Computed values

Formula & Space group & Case & Theory & Remark & Result \\
\hline
D019 WCo$_3$ & P6$_3$/mmc, No. 194 & Ir$_\text{W}$ center, 1 out of 6 & TM & doubtful: it includes the strain energy of another functional's geometry & substitution energy 0.91 eV \\
YCo$_2$Zn & R3m, No. 160 & - & HISS & - & magnetic moment 0.76 μB per atom \\
VSn$_2$PtS$_8$ & Cm, No. 8 & sheet, 2 layers thick & rVV10 & - & magnetic moment 0.08 μB per atom \\
Nb$_2$PtSi$_2$ & P4/mbm, No. 127 & Au$_\text{Pt}$ center, 1 out of 6 & HSEsol & - & density of states within about 0.4 eV of the Fermi level 0.431 states/eV per atom \\
Sc$_2$BiSbTe$_6$ & Pm, No. 6 & - & PET-OMat-S+D3(BJ) (machine-learned potential) & - & shear modulus (Hill average) 24.36 GPa; Young's modulus (Hill average) 61.04 GPa; Poisson's ratio (Hill average) 0.253 \\
Fe3Pt & P63/mmc & - & MEAM (force field) & without LO-TO splitting & highest zone-center phonon 245 cm⁻¹ \\
Mg$_2$Zn$_2$Sn$_3$HgTe$_8$ & C2, No. 5 & - & DFT-PBEsol & - & formation energy -0.25 eV per atom \\
Au$_2$In$_3$ & - & (0001) film, ≈13 Å thick, In → Sn substitution at the outermost In sites & DFT-PBEsol & - & mean distance to the nearest neighbour 2.762 Å; height between the outermost atoms 11.01 Å; distance from a replaced site to the nearest atom of the rest of the film 2.696 Å \\
V$_2$N & P4$_2$/mnm, No. 136 & - & DFT (r2SCAN) & - & density of states within about 0.4 eV of the Fermi level 0.810 states/eV per atom \\
Sc$_4$Ge$_2$O & I4/mmm, No. 139 & Sb$_\text{Ge}$ center, 1 out of 10 & HSE12s & - & density of states within about 0.4 eV of the Fermi level 0.622 states/eV per atom \\
Ni$_7$Cu$_2$ & P-31m, No. 162 & (11-20) surface plane, d$_{slab}$ = 4.3 Å & DFT-PBEsol & - & surface energy 2.51 J/m² \\
stannite-type Cu$_2$HgSnS$_4$ & - & Se$_\text{Sn}$ center, 1 out of 5 & r2SCAN+SOC & - & substitution energy 2.74 eV \\